Simulation summary

BaLaNbVO6 (space group P-421m, No. 113) | DFT-r2SCAN | crystal density 6.60 g/cc | cohesive energy 6.57 eV/atom | density of states at the Fermi level 0.20 per eV per atom
Zr8S (space group P63/mcm, No. 193) | DFT-r2SCAN | imaginary part of the interband dielectric function averaged over 800–2500 nm 52.3 | mean absorption cross section per unit volume of a small sphere in water at wavelengths from 700 to 1350 nm 4.1 μm² per μm³ | mean absorption cross section per unit volume of a small sphere in water at wavelengths from 400 to 700 nm 13.8 μm² per μm³
Ag2MgF8 (space group P21/c) | DFT-r2SCAN | shear modulus of elasticity 18 GPa | Young's modulus (Y) 45 GPa
Hf4Ti2RhIr5Bi2Sb4 (space group P-4m2, No. 115) | DFT-r2SCAN | crystal density 12.39 g/cc | energy relative to competing phases 29 meV/atom | cohesive energy 5.92 eV/atom
K2MoO4 (dipotassium molybdate) (space group C2/m, No. 12) | r²SCAN+rVV10 | bulk modulus B0 35 GPa
Cr2Nb8Mo4O7 (space group P4/mmm, No. 123) | DFT-r2SCAN | crystal density 8.11 g/cc | energy relative to competing phases 88 meV/atom | cohesive energy 6.21 eV/atom | density of states at the Fermi level 0.47 per eV per atom
Ba2Ag (space group R-3m, No. 166) | r²SCAN, for the best-conducting or the mean polarisation (remark: above a zero of ε1 at 4.04 eV that is too damped to count) | lowest plasmon energy for the most conductive or the average polarisation 5.04 eV
SrSe3 (space group P-421m, No. 113), temperature: 300 | Boltzmann equation in r²SCAN+rVV10 | directionally averaged lattice thermal conductivity κL at 300 K from the r2SCAN phonon BTE 1.14 W m-1 K-1 | lowest directional κL at 300 K (r2SCAN, phonon BTE) 1.13 W m-1 K-1 | ratio of maximum to minimum directional lattice thermal conductivity at 300 K from the Boltzmann transport equation with the r2SCAN functional 1.02 | average frequency-normalised phonon broadening at 300 K from r2SCAN including dispersion interactions 3.4 % | proportion of κ_lat due to interband phonon tunnelling at 300 K (r2SCAN with vdW interactions) 11 %
In7Ir9S24 (space group C2/m, No. 12), no spin | r²SCAN+rVV10 | average volume per atom 20 Å³ per atom
ZnCoS2 (space group P-4m2), temperature: 300 | Boltzmann equation in r²SCAN (remark: without scattering by spins) | mean phonon thermal conductivity at 300 K calculated with the r2SCAN functional 43.0 W m-1 K-1 | lowest directional κL at 300 K (r2SCAN, phonon BTE) 40.37 W m-1 K-1 | ratio of maximum to minimum directional lattice thermal conductivity at 300 K from the Boltzmann transport equation with the r2SCAN functional 1.10
Cu11Zn3GeS15 (space group Cm, No. 8) | DFT-r2SCAN | average volume per atom 18 Å³ per atom
ZrBr2 (space group P63/mmc), temperature: 900, bands: hse06, carriers: holes, doping: 19 | strained cells' stresses (r²SCAN) | AMSET input longitudinal modulus 46 GPa